CsCl-type RhZr
functional: r²SCAN
density of states N(E) averaged over approximately E_F ± 0.2 eV: 0.900 states/eV per atom
avg. Fermi velocity v_F: 5.792 10⁵ m/s

CuHfPZr (P2_1/m)
functional: PW91
density of states N(E) averaged over approximately E_F ± 0.2 eV: 0.665 states/eV per atom

ordered TiTe0.25S0.75 (P-6m2)
functional: PW91
density of states N(E) averaged over approximately E_F ± 0.2 eV: 0.668 states/eV per atom

AuIn4 (C2/m)
functional: PBE+SOC
density of states N(E) averaged over approximately E_F ± 0.2 eV: 0.419 states/eV per atom

MnO6Pb2Ti (P4/mmm)
functional: AM05
density of states N(E) averaged over approximately E_F ± 0.2 eV: 0.158 states/eV per atom
DOS spin polarization near E_F: 94.60 %
highest spin magnetic moment among all atomic sites: 2.581 Bohr magnetons

fluorite-type CoSi2, under 3 GPa
functional: SCAN
density of states N(E) averaged over approximately E_F ± 0.2 eV: 0.314 states/eV per atom
avg. Fermi velocity v_F: 8.067 10⁵ m/s

WC-type MoN (P-6m2)
functional: optB88-vdW
density of states N(E) averaged over approximately E_F ± 0.2 eV: 0.572 states/eV per atom
avg. Fermi velocity v_F: 5.999 10⁵ m/s
energy per atom referenced to the P63mc structure: 96.85 meV/atom

In2Ga2SeTe3 (Pmm2)
functional: PBE+D3
density of states N(E) averaged over approximately E_F ± 0.2 eV: 0.403 states/eV per atom